First-principles data

Cd2Sn2Sb3As in #5 by r2SCAN+rVV10 -> √⟨u²⟩ per Cartesian component for Cd at 298 K 0.148 angstrom, √⟨u²⟩ per Cartesian component for Sn at 298 K 0.118 angstrom, √⟨u²⟩ per Cartesian component for Sb at 298 K 0.122 angstrom, √⟨u²⟩ per Cartesian component for As at 298 K 0.119 angstrom
Cu2CdIn2Se5 in #8 by r2SCAN+rVV10 -> √⟨u²⟩ per Cartesian component for Cu at 298 K 0.146 angstrom, √⟨u²⟩ per Cartesian component for Cd at 298 K 0.142 angstrom, √⟨u²⟩ per Cartesian component for In at 298 K 0.119 angstrom, √⟨u²⟩ per Cartesian component for Se at 298 K 0.116 angstrom
Y3AuS6 in #2 by r2SCAN -> √⟨u²⟩ per Cartesian component for Y at 298 K 0.100 angstrom, √⟨u²⟩ per Cartesian component for Au at 298 K 0.081 angstrom, √⟨u²⟩ per Cartesian component for S at 298 K 0.095 angstrom
LiCrP2O7 (lithium chromium pyrophosphate) in #4 by r2SCAN+U -> √⟨u²⟩ per Cartesian component for Li at 298 K 0.121 angstrom, √⟨u²⟩ per Cartesian component for Cr at 298 K 0.063 angstrom, √⟨u²⟩ per Cartesian component for P at 298 K 0.066 angstrom, √⟨u²⟩ per Cartesian component for O at 298 K 0.089 angstrom
CaBi2PdO6 in #146 by r2SCAN -> √⟨u²⟩ per Cartesian component for Ca at 298 K 0.084 angstrom, √⟨u²⟩ per Cartesian component for Bi at 298 K 0.089 angstrom, √⟨u²⟩ per Cartesian component for Pd at 298 K 0.068 angstrom, √⟨u²⟩ per Cartesian component for O at 298 K 0.101 angstrom
ZnSnSbP in #9 by r2SCAN+rVV10 -> √⟨u²⟩ per Cartesian component for Zn at 298 K 0.111 angstrom, √⟨u²⟩ per Cartesian component for Sn at 298 K 0.098 angstrom, √⟨u²⟩ per Cartesian component for Sb at 298 K 0.099 angstrom, √⟨u²⟩ per Cartesian component for P at 298 K 0.095 angstrom
CuAu-ordered GaAlN2 by r2SCAN -> √⟨u²⟩ per Cartesian component for Ga at 298 K 0.056 angstrom, √⟨u²⟩ per Cartesian component for Al at 298 K 0.056 angstrom, √⟨u²⟩ per Cartesian component for N at 298 K 0.060 angstrom
AgGaGeO4 in #82 by r2SCAN -> √⟨u²⟩ per Cartesian component for Ag at 298 K 0.138 angstrom, √⟨u²⟩ per Cartesian component for Ga at 298 K 0.090 angstrom, √⟨u²⟩ per Cartesian component for Ge at 298 K 0.089 angstrom, √⟨u²⟩ per Cartesian component for O at 298 K 0.112 angstrom
GaAsSeS3 in P1 by r2SCAN+rVV10 -> √⟨u²⟩ per Cartesian component for Ga at 298 K 0.108 angstrom, √⟨u²⟩ per Cartesian component for As at 298 K 0.099 angstrom, √⟨u²⟩ per Cartesian component for Se at 298 K 0.120 angstrom, √⟨u²⟩ per Cartesian component for S at 298 K 0.120 angstrom
CuIn2SeS3 in P1 by r2SCAN -> √⟨u²⟩ per Cartesian component for Cu at 298 K 0.134 angstrom, √⟨u²⟩ per Cartesian component for In at 298 K 0.127 angstrom, √⟨u²⟩ per Cartesian component for Se at 298 K 0.125 angstrom, √⟨u²⟩ per Cartesian component for S at 298 K 0.127 angstrom
CoCrV4O12 in #1 by r2SCAN+U -> √⟨u²⟩ per Cartesian component for Co at 298 K 0.091 angstrom, √⟨u²⟩ per Cartesian component for Cr at 298 K 0.077 angstrom, √⟨u²⟩ per Cartesian component for V at 298 K 0.089 angstrom, √⟨u²⟩ per Cartesian component for O at 298 K 0.116 angstrom